DFT results

r²SCAN+D3(BJ) gives a sheet of TiS3 (space group P21/m) (2 layers) an IP of 5.58 eV.

GGA-PBE gives MgZnO2 (space group P3m1) a cell parameter a of 3.298 Å and a lattice constant c of 5.203 Å.

PET-OMat-S (machine-learned potential) predicts that the neutral point defect V(Cu) in S-phase MgCuAl2 (32-atom host supercell, chemical potentials taken from the elemental phases) has an energy of formation of 1.21 eV.

GGA-PBEsol predicts that hcp metallic silver(10-10) surface (9.9-Å-thick slab) has an average nearest-neighbor distance of 2.819 Å, a geometric slab thickness excluding atomic radii of 8.074 Å and a minimum distance between any two atoms of 2.797 Å.

GGA-PBE predicts that Cl5 K4 Na1(100) surface (space group C2/m) (12.8-Å-thick slab) has a calculated VBM–CBM gap of 3.72 eV.

HSE gives Ge substituting for Ga in a sheet of InGaS2 (11.1% Ge) a calculated largest energy gap near the Fermi level of 1.278 eV and a maximum site-projected spin moment of 0.159 μ_B.

r²SCAN predicts that Ga1 In2 Sb3 (space group Imm2) has an atomic volume of 33.0 Å³/atom.

PET-MAD-S 1.6 (machine-learned potential) predicts that Ba3 Sr1 (space group Fm-3m) has a ΔEf of 0.00 eV atom⁻¹.